We ran transition-state theory on rev-vdW-DF2//r²SCAN+rVV10 on the reaction O-H* + HfCp(OMe)3 → O-Hf(C5H5)(OMe)2* + MeOH (HfCp(OMe)3 = (cyclopentadienyl)trimethoxohafnium) at a full inhibitor layer of acetic acid (bound by AcOH + OH* → C2H3O2* + H2O; 6.7 per nm²), less one molecule per cell, on a-HfO2 with a surface OH coverage of 6.7 per nm² (A = 1.19 nm², P = 10 Pa) (remark: not checked against measurements; a spectator ligand has slipped on or left its metal; an unconfirmed saddle; one patch of a glass that a learned potential made; other bonds change too; with estimated vibrations) and found that its log₁₀ of the net reaction rate per surface site (s⁻¹) at 150 °C, side reactions ignored is -10.3, its log₁₀ of the net reaction rate per surface site (s⁻¹) at 250 °C, side reactions ignored is -9.8 and its log₁₀ of the net reaction rate per surface site (s⁻¹) at 350 °C, side reactions ignored is -9.4.

We ran transition-state theory on r²SCAN+rVV10 on Co(CO)3(NO) adsorbed on a full inhibitor layer of (dimethylamino)trimethylsilane (bound by SiMe3(NMe2) → SiC5H14N* + ½ H2; 1.9 per nm²) on clean (0001) facet of Ru (A = 1.57 nm², P = 10 Pa) (remark: not checked against measurements; it binds more strongly between the inhibitors; with estimated vibrations) and found that its lg θeq for molecular adsorption at 250 °C, with no reactions considered is -9.7.

We ran transition-state theory on r²SCAN+rVV10 on the reaction CCTBA → Co2(CO)5(C6H10)* + CO* (CCTBA = dicobalt hexacarbonyl tert-butylacetylene) at a full inhibitor layer of butanethiol (bound by BuSH → C4H9S* + ½ H2; 5.6 per nm²), less one molecule per cell, on bare TiN(100) (1.78 nm² cell, gas at 10 Pa) (remark: not checked against measurements; from a constrained structure, not a true saddle; its electronic state is in doubt; the final products' energy is unknown; the reference layer relaxed to a lower form; with estimated vibrations) and found that its log₁₀ of the net reaction rate per surface site (s⁻¹) at 150 °C, side reactions ignored is -53.9, its log₁₀ of the net reaction rate per surface site (s⁻¹) at 250 °C, side reactions ignored is -44.0 and its log₁₀ of the net reaction rate per surface site (s⁻¹) at 350 °C, side reactions ignored is -37.3.

When the reaction O-H* + Ru(tmm)(CO)3 → O-Ru(CO)3(tmm·H)* (Ru(tmm)(CO)3 = tricarbonyl(trimethylenemethane)ruthenium) at a full inhibitor layer of phenylphosphonic acid (bound by PhPO3H2 + OH* → PC6H6O3* + H2O; 3.4 per nm²) on a-SiO2 with a surface OH coverage of 4.1 per nm² (slab cell with a surface area of 1.45 nm²) is calculated with optB88-vdW//r²SCAN+rVV10 (remark: not checked against measurements; a surface atom is drawn up, over an unknown barrier; from a constrained structure, not a true saddle; one patch of a glass that a learned potential made; the slab has a lower form), the transition-state energy referenced to the reactants at infinite separation is 4.12 eV, the energy barrier with respect to the adsorbed state is 4.87 eV and the ΔETS, inhibited minus uninhibited surface, each at its best site is 4.22 eV.

When the reaction [C5H14NSi]* + AlEt3 → Et* + [C5H14NSi]AlEt2* (AlEt3 = triethylaluminium) at a full inhibitor layer of (dimethylamino)trimethylsilane (bound by SiMe3(NMe2) → SiC5H14N* + ½ H2; 2.0 per nm²) on bare W(110) (1.48 nm² cell, gas at 10 Pa) is calculated with transition-state theory on r²SCAN+rVV10 (remark: not checked against measurements; with estimated vibrations), the base-10 logarithm of the Arrhenius A factor for reaction from the adsorbed precursor state in s⁻¹ at 250 °C is 10.1 and the log10 of the rate constant from the adsorbed state in s⁻¹ at 250 °C is -8.2.

We ran transition-state theory on r²SCAN+rVV10 on (2,4-dimethylpentadienyl)(ethylcyclopentadienyl)ruthenium adsorbed on a full inhibitor layer of acetylacetone (enol) (bound by Hacac → C5H7O2* + ½ H2; 2.7 per nm²) on bare Cu(111) (1.48 nm² cell) (remark: not checked against measurements; with estimated vibrations) and found that its Arrhenius activation energy of molecular desorption at 250 °C is 0.61 eV, its log10 of the attempt frequency for molecular desorption in s⁻¹ at 250 °C is 18.9, its lg(k_des/s⁻¹), molecular desorption, T = 150 °C is 11.6 and its lg(k_des/s⁻¹), molecular desorption, T = 250 °C is 13.0.